Simulation summary

ThNBr (thorium nitride bromide) in No. 129, -1.5% (001) biaxial strain, out-of-plane dimension fixed
functional: DFT (LDA)
remark: doubtful: it relaxed to a cell whose proportions differ from the given one's by over 8%
energy relative to the unstrained structure: 7.515 meV per atom
average in-plane normal stress (+ tensile, − compressive): -4.167 GPa